r²SCAN+rVV10 gives the (0001) surface of HfW2O8 in P-3m1 (ending in O over W, from the bulk band edges) a valence band maximum below the vacuum level of 9.4 eV.

DFT-r2SCAN predicts that a (001) slab of tetragonal Bi2EuO4Br in P4/mmm, tetragonal (terminated by half a layer of Br over Bi, from the bulk band edges) has a valence band maximum below the vacuum level of 6.8 eV.